First-principles data

Calculations on the recoil ejection of SiCl3 from the surface of H-covered Si(111) (one H on each first-layer Si) after incorporating 5.2 HCl units per nm² of surface (6.102 eV center-of-mass recoil of SiCl$_{3}$ along the outward normal, with its Si atom 1.72 Å below the highest atom and 1 Si-Si bond to the substrate, cell area 1.15 nm², T = 0 K, one trajectory) with r2SCAN molecular dynamics yield a highest force resisting detachment of SiCl$_{3}$ from the surface of 1.98 eV/Å, an outward normal displacement Δz of SiCl$_{3}$ at the force maximum of 1.88 Å, a SiCl$_{3}$(SiH$_{2}$) exit angle relative to the normal as it clears the surface of 44 degrees, a lateral center-of-mass kinetic energy of SiCl$_{3}$(SiH$_{2}$) upon detachment from the surface of 0.32 eV, a kinetic part of the SiCl$_{3}$(SiH$_{2}$) rovibrational energy at escape of 0.58 eV and a substrate kinetic energy as SiCl$_{3}$(SiH$_{2}$) escapes from the surface of 0.71 eV.